Simulation summary

(101) Ir4Rh3 surface [#139], 8.0 Å slab | r²SCAN | DOS within ~0.2 eV of EF: 1.324 states/eV per atom
O6Ta2V [#136] | MGGAC (remark: not the ground state) | largest on-site spin moment: 2.484 μ_B